r²SCAN gives La₂IrCu₃Sn₄ (space group P4̄m2) a cell volume per atom of 21.7 Å³ per atom.

r²SCAN gives Co₂Ni₇Pt₂ (space group C2/m) a cell volume per atom of 11.6 Å³ per atom.

r2SCAN+rVV10 predicts that La₅YBi₆ (space group C2/m) has a cell volume per atom of 35.5 Å³ per atom.

r2SCAN+U predicts that Y₂FeNpO₈ (space group Cmmm) has a cell volume per atom of 13.7 Å³ per atom.

r2SCAN+U gives Bi₂NiInO₆ (space group Pc) a cell volume per atom of 12.8 Å³ per atom.

r2SCAN+U+rVV10 gives NaTlCo₂Cl₈ (space group P1̄) a cell volume per atom of 25.6 Å³ per atom.

r2SCAN+rVV10 gives Cs2TlPaBr8 (space group P2/m) a cell volume per atom of 43.3 Å³ per atom.

r2SCAN+rVV10 gives Cs2GdScSe4 (space group P-3m1) a cell volume per atom of 30.6 Å³ per atom.

r²SCAN predicts that LaIrGa₅ (space group P4/mmm) has a cell volume per atom of 19.5 Å³ per atom.

r²SCAN predicts that Cs3PaF8 (space group C2/c) has a cell volume per atom of 22.4 Å³ per atom.

r2SCAN+rVV10 gives Ba2Ca4Bi3F2 (space group I4/mmm) a cell volume per atom of 29.4 Å³ per atom.

r²SCAN predicts that SrZn3Ge2 (space group C2/m) has a cell volume per atom of 19.7 Å³ per atom.

r²SCAN predicts that YIrGe (space group Pnma) has a cell volume per atom of 18.7 Å³ per atom.

r²SCAN gives LaFeCuAl5 (space group Imm2) a cell volume per atom of 17.5 Å³ per atom.

r²SCAN predicts that Ga₂Sn (space group P6₃/mmc) has a cell volume per atom of 21.1 Å³ per atom.

r²SCAN gives Rb₂PtH₆ (space group Fm3̄m) a cell volume per atom of 17.1 Å³ per atom.

r²SCAN gives Mn₂Pd₃Sn (space group C2/m) a cell volume per atom of 15.9 Å³ per atom.

r²SCAN predicts that Zr₂Ni₃Zn (space group P6₃/mmc) has a cell volume per atom of 14.3 Å³ per atom.

r2SCAN+rVV10 gives NaPuCl6 (space group P-31m) a cell volume per atom of 29.9 Å³ per atom.

r²SCAN gives Nb2Fe5GeB2 (space group P4/mbm) a cell volume per atom of 11.1 Å³ per atom.

r²SCAN gives Zr₈Al₂C₃N₃ (space group P3̄m1) a cell volume per atom of 14.8 Å³ per atom.

r2SCAN+rVV10 predicts that Li₂Sr₃Mg₂Bi₄ (space group P3̄m1) has a cell volume per atom of 30.3 Å³ per atom.

r2SCAN+rVV10 predicts that Rb₄AgPu₃S₈ (space group R3̄m) has a cell volume per atom of 27.3 Å³ per atom.

r²SCAN gives V₃Co₄Zn (space group P4/mmm) a cell volume per atom of 11.8 Å³ per atom.